Computed values

Compound  Space group  Case  Theory  Remark  Result
SiO2 layer on the 4H-SiC(11-20) surface  -  Si atom (bonded to 4 O at 1.58 to 1.62 Å; 3.8 Å from the defect's centre; 3.3 Å into the amorphous SiO2 from the other interface) at interstitial C (charge +2; 3.9 Å into the amorphous SiO2 from the interface) in a stack  PBEsol ΔSCF on HSE06 geometries  atoms' shifts narrowly missed their lab check; one small model of the interface; includes a wider rearrangement of the stack; not converged with the cell's size; the frozen core made Si's shifts 12% too large in test molecules; includes this model's interface dipole  Si 2p XPS chemical shift from the mean binding energy in the defect-free 4H-SiC interior 2.46 eV; initial-state (IS) core-level shift ΔE_IS of Si 2p, with the mean binding energy inside defect-free 4H-SiC taken as zero 1.01 eV; Si 2p binding energy shift due to final-state effects, relative to the average inside the 4H-SiC with the defect absent 1.45 eV
amorphous In-Ga-Zn oxide (In:Ga:Zn = 1:3:2)  -  O atom (bonded to 1 In, 1 Ga and 1 Zn; 1.84 Å from the defect) at interstitial H (charge -1; as a hydroxyl; nearest metals Zn at 2.3 Å, Zn at 2.4 Å, Ga at 2.6 Å, In at 2.6 Å and In at 3.0 Å)  DFT (r2SCAN)  such values missed their lab check; a learned potential made the glass; metals trap two of the electrons, and in HSE06 such forms are almost never as stable as charge +1  ¹⁷O quadrupole coupling C_Q (eQV_zz/h) 4.96 MHz; asymmetry parameter of the nuclear quadrupole interaction 0.25
amorphous Ga-Zn oxide (Ga:Zn = 1:2)  -  O atom (bonded to 1 Ga and 3 Zn; 3.89 Å from the defect) at an O vacancy (charge +2; the missing O was bonded to 1 Ga and 3 Zn; nearest metals Zn at 2.5 Å, Zn at 2.7 Å, Zn at 2.8 Å, Zn at 2.9 Å and Ga at 3.0 Å)  LAK on r2SCAN geometries  such values missed their lab check; a learned potential made the glass; includes a lasting rearrangement of the glass  ¹⁷O quadrupole coupling C_Q (eQV_zz/h) -3.28 MHz
O at an interstitial site in amorphous In-Ga-Zn oxide (In:Ga:Zn = 1:3:6 at. ratio)  -  -  HISS  a learned potential made the glass; not checked against measurements; it may sooner change its charge at some sites; a lower hop is often missed  standard deviation over sites of the lowest single-hop barrier (charge -2, the spare oxide ion moves on) 0.40 eV
a-InGaZnO (In:Ga:Zn = 5:1:6)  -  O atom (bonded to 3 In; 3.27 Å from the defect) at interstitial H (charge +1; as a hydroxyl; nearest metals Zn at 2.4 Å, Zn at 2.4 Å, In at 2.6 Å, Ga at 2.7 Å and In at 2.9 Å)  DFT (r2SCAN)  not checked against measurements; a learned potential made the glass; without the cell's charged background, about 0.2 eV higher per unit of positive charge; with the core hole its sign may differ  initial-state contribution to the O 1s binding energy shift from the average over O atoms in the defect-free film -0.35 eV; initial-state ΔBE(O 1s) vs. the same atom without the defect 0.18 eV
wurtzite AlN  P63mc, no. 186  carbon-silicon pair (C_N–Si_Al), charge +1, spin 1/2, about Cs symmetry, nucleus: Si with 3 N at 1.78 Å and 1 C at 1.82 Å, part of the defect, 1.82 Å from the atom with the most spin  PBEsol on HSE06 geometries  -  ∫(ρ↑ − ρ↓) dV over the atom's Voronoi cell 0.006 electrons
Zn on Hf's site near the interface of amorphous HfO2 on amorphous InGa3Zn2O8  -  1.7 Å into the amorphous HfO2 from interface 1, at a site bonded to 6 O  DFT (r2SCAN)  one site in one model; shallow levels aren't counted  equilibrium charge state for E_F = E_VBM of a-InGa3Zn2O8 0.00 e; equilibrium defect charge in the n-type limit, E_F = E_C of amorphous InGa3Zn2O8 -2 e
Ta2C  P-3m1, no. 164  Ir dissolved, chemical potentials bounded by the elemental phases or spontaneous vacancy formation, competing compounds not considered  DFT (r2SCAN)  not checked against measurements  Ta-rich equilibrium activation enthalpy of interstitial diffusion, with its most stable site as the zero of energy 7.10 eV; C-rich equilibrium activation enthalpy of interstitial diffusion, with its most stable site as the zero of energy 8.19 eV
metathesis reaction VOCl3 + SiH(CH3)3 → VH(O)Cl2 + SiCl(CH3)3 in the gas phase  -  -  ωB97M-V//ωB97X-D3(BJ)  -  ratio of the Eckart tunneling-corrected to the uncorrected rate constant for the highest TS at 100 °C 1; ratio of the Eckart tunneling-corrected to the uncorrected rate constant for the highest TS at 200 °C 1; ratio of the Eckart tunneling-corrected to the uncorrected rate constant for the highest TS at 300 °C 1; ratio of the Eckart tunneling-corrected to the uncorrected rate constant for the highest TS at 400 °C 1
wet chemical oxidation of the Si-Si bond of Si(OH)3-Si(SiH3)3 (Si cluster model) with aqueous H2O2  -  3 more waters included explicitly, 1 mol dm⁻³ etchant, oxidation proceeds stepwise  ωB97M-V/SMD//B3LYP-D4  this method missed its lab check; the change with temperature is unreliable  maximum Gibbs energy rise from the reactants or any minimum to a later transition state at 80 °C 105.4 kJ/mol; per-bond log10 TST rate (rate in s⁻¹) for 1 M etchant at T = 80 °C -2.7
unsupported (101) nanosheet comprising 8 cationic layers of orthorhombic Pca21-HfO2  -  c-axis polarization, per 36 Å² cell: 2 extra F⁻ on the positive side, 2 F in place of O on the negative side  r2SCAN on r2SCAN+rVV10 geometries  not checked against measurements; includes the effect of the field from its faces' net charge; the bare film is only metastable; it may have no barrier to the lower form; only metastable  total-energy change from the pristine slab per charge pair introduced at the surfaces, with HF as reactant and H2O as product (negative = exothermic) -2.949 eV
amorphous Ga-Zn-O with Ga:Zn = 2:1  -  Ga atom (bonded to 4 O; 3.72 Å from the defect) at an O vacancy (charge 0; the missing O was bonded to 3 Ga; nearest metals Ga at 1.4 Å, Ga at 1.5 Å, Ga at 2.8 Å, Ga at 3.4 Å and Ga at 3.6 Å)  DFT (r2SCAN)  such values missed their lab check; a learned potential made the glass; includes a lasting rearrangement of the glass  C_Q (e²qQ/h) of ⁷¹Ga 14.4 MHz; asymmetry parameter of the nuclear quadrupole interaction 0.58
Cu2Al3  P-3m1, no. 164  self-supporting film (orientation (11-20), thickness 0.61 nm), 3-layer slab at 300 K, current in the [1-100] direction  RPBE on rescaled r2SCAN geometries  not checked against measurements  width-normalized ballistic conductance 5.74 G₀/nm; Sharvin conductance per unit cross section G_Sh/A 0.710 ×10¹⁵ S/m²; conductance per unit cross section relative to bulk in the ballistic limit 1.15; relative conductivity σ/σ_bulk (constant-τ approximation, same τ for both) 1.03
Ge-substituted GaSb (F-43m, Sb-site dopant fraction 6.25%, dopant concentration 1.1×10²¹ cm⁻³)  -  ordered doping with neutral centers, lattice parameters constrained to undoped r2SCAN+rVV10 values, excluding spin-orbit coupling  HSE06 on r2SCAN geometries  not checked against measurements  v_doped/v_undoped (band velocity at the Fermi surface, supercell folding corrected) 1.01; unfolded spectral weight at the Fermi level 98 %; projection of the band onto Ge atoms at the Fermi surface 4.5 %; pre-doping band weight on the replaced atom at E_F 4.8 %
adsorbate-free Cu (100) facet  -  Si atom (in Cl5Si2; bonded to 3 Cl and Si) of reacted Si2Cl6 (split into Cl5Si2 (on Cu) and Cl (on Cu)), surface concentration Γ = 0.99 nm⁻²  r2SCAN ΔSCF on r2SCAN+rVV10 geometries  not checked against measurements; other products may be lower  Si 2p3/2 CLS (reference: Si bonded to 3 Cl and Si in Si2Cl6 gas, adsorbate-free surface WF added) -2.34 eV; Si 2p3/2 core-level shift in the initial-state approximation (referenced to Si bonded to 3 Cl and Si in gas-phase Si2Cl6, with the pre-adsorption work function added) -0.09 eV; final-state part of ΔBE(Si 2p3/2) vs. Si bonded to 3 Cl and Si in Si2Cl6(g) (work function Φ of the adsorbate-free surface added) -2.25 eV
NbSi2  P6222, no. 180  nickel diffusing interstitially  optB86b-vdW on r2SCAN geometries  not checked against measurements  migration energy along [100] 2.13 eV; migration barrier in all three dimensions 2.37 eV; solution energy at the highest saddle point, relative to bulk Ni 2.97 eV
TaAs  I41md  free-standing 2.34 nm thick (001) film, 16 atomic layers, unlike faces with the top one Ta-terminated  PBEsol on rescaled r2SCAN geometries  a lower magnetic state may have been missed; the relaxation wasn't fully converged  Fermi-level DOS per atom 0.324 states/(eV atom)
amorphous Ga-Zn-O with Ga:Zn = 5:1  -  O atom (bonded to 3 Ga; 2.63 Å from the defect) at interstitial H (charge -1; as H on metal; nearest metals Ga at 1.6 Å, Ga at 2.3 Å, Ga at 2.8 Å, Ga at 2.9 Å and Zn at 3.0 Å)  LAK on r2SCAN geometries  such values missed their lab check; a learned potential made the glass; usually not the lowest form at this charge  ¹⁷O quadrupole coupling C_Q (eQV_zz/h) 4.19 MHz
bare RuO2(110)  -  reaction AlMe3 → AlMe2* + Me* (dissociative adsorption), 1.18 nm² cell  rev-vdW-DF2//r2SCAN+rVV10  not checked against measurements; its electronic state is in doubt; r2SCAN+rVV10's magnetism here may be an artefact  E_rxn (product vs. separated reactants) -2.49 eV; reaction energy at the most stable site found, from separated reactants to product -3.81 eV
amorphous SrTiO3  -  reaction Ti-O + HF → Ti-F + H-O of one molecule with one Ti-O bond, lowest found in a search over such bonds  rev-vdW-DF2 on r2SCAN+rVV10 geometries  the same calculation in r2SCAN+rVV10 missed its lab check on reaction energies; a learned potential made the glass; the search is unsure in glasses with a metal; the attacked bond doesn't fully break  energy of the product minus that of the free molecule plus the empty glass -1.92 eV
a-InGaZnO (In:Ga:Zn = 3:1:2)  -  Zn atom (bonded to 4 O; 2.91 Å from the defect) at interstitial H (charge -1; as a hydroxyl; nearest metals Zn at 2.6 Å, In at 2.8 Å, Ga at 2.8 Å, In at 2.8 Å and Zn at 2.9 Å)  DFT (r2SCAN)  such values missed their lab check; a learned potential made the glass; it may ionize in a larger cell; metals trap two of the electrons, and in HSE06 such forms are almost never as stable as charge +1  ⁶⁷Zn quadrupole coupling C_Q (eQV_zz/h) -15.0 MHz; asymmetry parameter of the nuclear quadrupole interaction 0.56
rhombohedral perovskite LaAlO3  -  beryllium diffusing interstitially, path: the lowest for long-range travel, charge +2  DFT-PBEsol  rough, as the host's stress is far from linear; a rival form or path lies close; not checked against measurements  activation volume for migration (positive when the barrier increases with pressure) 1.2 Å^3; strain derivative of the migration barrier for biaxial strain in the (001) plane (tensile positive) -83 meV/%; lower limit over orientations of the slope of hopping barrier versus tensile strain, uniaxial loading along [100] -249 meV/%; highest change in migration barrier per unit tensile strain over all orientations, uniaxial stress along [100] 180 meV/%
interstitial O in amorphous InGaZnO4 (cooled at 270 K/ps)  -  at a site where it rests at charge 0 as a peroxide ion, with O bonded to Zn at 2.01 Å, Zn at 2.05 Å, In at 2.34 Å, and O bonded to Zn at 2.06 Å, Ga at 2.14 Å, Fermi level at the conduction band minimum, against ½O2  DFT (r2SCAN)  a learned potential made the glass; not checked against measurements, and a related check on crystals missed; one site in one model  ΔE_f (charge -2) -0.93 eV
hafnon (HfSiO4)  -  lanthanum-titanium pair (La_Hf–Ti_Hf), charge +1, spin 1, about C1 symmetry, nucleus: La with 8 O at 2.31 to 2.46 Å, part of the defect, 4.83 Å from the atom with the most spin  hybrid DFT (HSE06)  the isotropic part lacks core polarization  eigenvalue of the ¹³⁹La hyperfine interaction tensor with the smallest absolute value 4.32 MHz; lanthanum-139 principal hyperfine constant A_2 (second largest in magnitude) 14.0 MHz; principal ¹³⁹La hyperfine coupling of largest magnitude 16.2 MHz
rs-GaN with 4.17 cation% Sr and 4.17 cation% Ge  -  0 GPa, Ga44Sr2Ge2N48 quasirandom supercell, single configuration  r2SCAN+rVV10  -  effective CN of Ga 5.8; average bond distance of Ga to its bonded neighbors 2.110 angstrom; effective CN of Ge 6.0; average bond distance of Ge to its bonded neighbors 2.049 angstrom; effective CN of Sr 6.0; average bond distance of Sr to its bonded neighbors 2.373 angstrom
alpha-quartz SiO2  P3221, no. 154  sulfur-vacancy pair (S_O–V_Si), charge 0, C1 symmetry, local vibrational mode: the highest of 2, mostly of atoms other than the defect's S, in a phonon gap  DFT (r2SCAN)  its lab check passed, but had no case like this; the defect's name may not fit its relaxed structure  harmonic wavenumber ν̃ 974 cm⁻¹; harmonic frequency with ³⁴S substituted for the defect's ³²S 973 cm⁻¹
reaction Rh(C2H4)2(Cp)* → Rh(C2H4)2* + (Cp)* on Rh(111) precovered with 10.2 O per nm²  -  surface cell area 1.57 nm²  harmonic transition-state theory on r2SCAN+rVV10//rev-vdW-DF2  the same calculation in rev-vdW-DF2 missed its lab check on clean surfaces' barriers; the barrier may be too high, as the path starts above the reactants' lowest state; DFT didn't follow the whole path; the slab's lower magnetic state isn't used; may be too fast, as any rise to the separated fragments isn't counted  log10 of the reactive uptake coefficient at 300 °C, excluding site blocking by the layer -5.1
Mo  Im-3m, no. 229  Mg impurity on the (110) surface, surface: vicinal (5 4 -1), unreconstructed, step direction: [1-11], terrace width: 11.5 Å, line density: 1 Mg per 8.1 Å of step, site: terrace center, top layer, substituting Mo  DFT-PBEsol  converged only to about 0.04 eV  ΔΦ relative to the clean surface -0.04 eV
4H-SiC  P63mc  Ga on Si's site next to vanadium (V, which isn't a vacancy) on Si's site, on the hexagonal site of Si and the quasi-cubic site of Si, net spin 0 μB at charge 0 and 1 μB at charge -1  DFT (r2SCAN)  such values missed their lab check  PL band width W(0 K) for electron capture by the 0 state 0.39 eV; PL FWHM (0 K, hole capture, initial charge -1) 0.39 eV
Sb2Te3  -  primary Te recoil, tetradymite structure, PKA bonded to 3 Sb, 140-atom supercell at 0 K, r2SCAN+rVV10 lattice, recoil along [0.93 -1 0.07 0.06], 19° from the nearest bond direction, impact parameter 1.0 Å with the Sb atom 2.8 Å ahead, single trajectory at 18.8 eV recoil energy  r2SCAN molecular dynamics  -  recoil atom displacement after 78.15 fs 2.21 angstrom; recoil atom displacement after 116.8 fs 2.81 angstrom; recoil atom displacement after 176.03 fs 3.45 angstrom; recoil atom displacement after 263.9 fs 3.78 angstrom; recoil atom displacement after 391.4 fs 4.22 angstrom; recoil atom displacement after 586.4 fs 4.11 angstrom
Ti5Si3  P63/mcm, no. 193  iridium dopant on a titanium site (Ir_Ti), most stable of the symmetry-inequivalent sites  DFT (r2SCAN)  -  local magnetic moment on Ir 0 Bohr magnetons; trace of the relaxation volume tensor -5.2 Å^3; closest Ir-Ti contact 2.57 angstrom; closest Ir-Si contact 2.58 angstrom
amorphous Al2O3 with 7.2 OH per nm²  -  surface Al atom (bonded to 4 O, and to N of the adsorbate; 1.7 Å below the adsorbate-free surface's top heavy atom) beside intact adsorbed Zr(NEtMe)4, coverage 0.45 per nm²  r2SCAN ΔSCF on r2SCAN+rVV10 geometries  its lab check passed, but had no case like this; one small patch, and a learned potential made the glass; the surface is metastable, as it has a lower form; its calibration, in a metal, may not carry over; at best metastable, as a reacted form is lower; a bond of the surface opens  binding energy E_b of the aluminum 2p3/2 level with respect to the vacuum level of the surface without adsorbates (calibrated to one measured line) 79.55 eV